{"formula": "freestanding ZrO₂ membrane with (001) faces and 6 cation layers, derived from the monoclinic P21/c polymorph", "case": "exchange of one O for 2 Cl on both faces, 1 per face per 27 Å² cell", "xc": "r²SCAN+rVV10", "remark": "not checked against measurements", "surface stress fxx (x along the 5.13 Å cell edge, tensile > 0) [N/m]": 0.24, "surface stress τ transverse to the 5.13 Å unit-cell edge (τ > 0 tensile) [N/m]": -3.57, "abs. shear surface stress (along the 5.13 Å cell axis) [N/m]": 1.60}
{"formula": "Cu (111), bare", "case": "methoxo(methyl)bis(methylcyclopentadienyl)hafnium adsorbed on a full inhibitor layer of butylphosphonic acid (bound by BuPO3H2 → PC4H10O3* + ½ H2; 5.4 per nm²), lateral cell area 1.48 nm², under 10 Pa of gas", "xc": "transition-state theory on r²SCAN+rVV10", "remark": "not checked against measurements; with estimated vibrations", "log₁₀ of the equilibrium fractional surface coverage of the undissociated molecule at 250 °C, reactions excluded": -10.4}
{"formula": "gaseous Ga(HCOO)F2", "xc": "ωB97X-D3(BJ)", "total dipole moment [D]": 3.45}
{"formula": "rutile zinc fluoride", "sg": "P4₂/mnm", "xc": "RPBE//rev-vdW-DF2", "remark": "not checked against measurements", "ΔGf(200 °C) from Zn(s) and F₂(g, 1 bar), harmonic approximation [eV atom⁻¹]": -1.913, "ΔGf(300 °C) from Zn(s) and F₂(g, 1 bar), harmonic approximation [eV atom⁻¹]": -1.858, "ΔGf(400 °C) from Zn(s) and F₂(g, 1 bar), harmonic approximation [eV atom⁻¹]": -1.803}
{"formula": "diamond cubic Si", "sg": "Fd-3m", "case": "C on Si's site next to a vacancy of Si, charge +1, spin 1/2, about C3v symmetry, nucleus: C with 3 Si at 1.91 Å, part of the defect and with the most spin", "xc": "r²SCAN on HSE06 geometries", "remark": "sensitive to the k-mesh; in a test radical the isotropic part was over 25% off the all-electron value", "isotropic ¹³C hyperfine coupling constant [MHz]": 103, "b(¹³C) (where A∥ = a + 2b) [MHz]": 45.9}
{"formula": "the gas-phase ion-pair formation e⁻ + PMe2(NEt2) → PMe(NEt2)⁺ + CH3⁻ + e⁻", "xc": "r²SCAN-D4//ωB97X-D3(BJ)", "remark": "not checked against measurements", "thermochemical onset at 0 K [eV]": 8.88}
{"formula": "CBrI⁻ + F dissociation channel of electron attachment to an isolated CFBrI molecule", "xc": "PBE0-D3(BJ)//ωB97X-D3(BJ)", "remark": "not checked against measurements", "thermochemical onset at 0 K [eV]": 2.23}
{"formula": "amorphous SiBCN with 8% H (modelled as Si28B24N54C8H10)", "case": "reaction B-N + NH3 → B-NH2 + H-N of one molecule with one B-N bond, at one 1.51 Å bond picked for a low product, with the attacked B bonded to 3 N, and the leaving N to 1 B and 2 Si at angles of 96° and 105° to the bond, at the transition state", "xc": "r²SCAN+rVV10", "remark": "the glass is a bond-switching model; other bonds change too; the search may have missed a lower form", "imaginary frequency ωi of the unstable mode in an otherwise rigid glass [cm⁻¹]": 1332, "B–N distance (attacked atom to leaving atom) [angstrom]": 2.81, "separation between the B under attack and the incoming molecule's N [angstrom]": 2.15, "distance between the N of the molecule and the transferred H [angstrom]": 1.27, "N···H distance (leaving atom to transferred atom) [angstrom]": 1.44}
{"formula": "amorphous SiO₂ with 4.1 OH/nm²", "case": "reaction [C4H12NSi]* + Ru(dmbd)(CO)3 → [C4H12NSi]Ru(dmbd)(CO)2* + CO (Ru(dmbd)(CO)3 = tricarbonyl(2,3-dimethylbutadiene)ruthenium) at a full inhibitor layer of bis(dimethylamino)dimethylsilane (bound by SiMe2(NMe2)2 + H* → SiC4H12N* + C2H7N; 2.1 per nm²), less one molecule per cell,, slab cell with a surface area of 1.45 nm²", "xc": "ωB97M-V//r²SCAN+rVV10", "remark": "not checked against measurements; one patch of a glass that a learned potential made; the reference layer relaxed to a lower form; the slab has a lower form", "ΔE, separated reactants → adsorbed products [eV]": 0.51, "overall reaction energy, separated reactants to separated products [eV]": 0.71}
{"formula": "bare GaN(10-10)", "case": "etch step (*N)2(*NH)GaCl → the surface without it + GaCl(g) (GaCl leaving; once the site has reacted with 1 HCl), 0.99 nm² cell", "xc": "rev-vdW-DF2//r²SCAN+rVV10", "remark": "not checked against measurements", "rxn energy (to sep. products) [eV]": 5.93, "desorption energy of the gas-phase product [eV]": 2.74}
{"formula": "gas-phase dissociative ionization e⁻ + SiMe2Br → SiMeBr⁺ + CH3 + 2 e⁻", "xc": "B2GP-PLYP-D3(BJ)//ωB97X-D3(BJ)", "remark": "not checked against measurements", "thermochemical onset at 0 K [eV]": 10.75}
{"formula": "amorphous Ga-Zn mixed oxide with a molar Ga-to-Zn ratio of 1:1", "case": "Ga atom (bonded to 4 O; 3.13 Å from the defect) at interstitial H (charge +1; as a hydroxyl; nearest metals Ga at 2.2 Å, Zn at 2.4 Å, Zn at 2.5 Å, Zn at 2.6 Å and Ga at 2.7 Å)", "xc": "r2SCAN meta-GGA", "remark": "not checked against measurements; a learned potential made the glass; without the cell's charged background, about 0.2 eV higher per unit of positive charge; with the core hole its sign may differ", "initial-state Ga 1s core-level binding energy shift relative to the Ga average in the defect-free film [eV]": 0.13, "defect-induced initial-state shift in the Ga 1s binding energy of the same atom [eV]": 0.04}
{"formula": "Al(dmap)Cl adsorbed on Al/Ni-terminated NiAl(110)", "case": "dmap: 1-dimethylamino-2-propoxide", "xc": "r²SCAN+rVV10//rev-vdW-DF2", "remark": "the same calculation in rev-vdW-DF2 missed its lab check", "formation energy (against Al(s), CH4(g), H2O(g), NH3(g), HCl(g) and H2(g)) [eV]": 0.21}
{"formula": "Mo(NH)(CO)* → MoN(CO)* + H* on the Mo/N-terminated β-Mo₂N(001) surface", "xc": "rev-vdW-DF2", "remark": "this method missed its lab check", "intrinsic activation energy of the surface step, from the adsorbed reactant [eV]": 1.26}
{"formula": "reaction Ti(CH3CH(CH3)O)4(NH)* + H* → Ti(CH3CH(CH3)O)3(NH)* + CH3CH(CH3)OH* on N/Ti-terminated TiN(100)", "xc": "harmonic transition-state theory on rev-vdW-DF2", "remark": "this method missed its lab check on barriers; the saddle is only one stage's, and another may be higher; DFT didn't follow the whole path", "log10 k_fwd (s⁻¹ per site, unit coverages) at 200 °C": 2.9, "log10 k_fwd (s⁻¹ per site, unit coverages) at 300 °C": 4.7, "log10 k_fwd (s⁻¹ per site, unit coverages) at 400 °C": 6.0, "log10 of the reverse rate constant in s⁻¹ at 300 °C, per site at unit coverages": 7.4}
{"formula": "gaseous SnF2Br⁻", "case": "singlet, anion of: bromodifluorotin", "xc": "ωB97X-D3(BJ)", "zero-point energy correction [eV]": 0.102}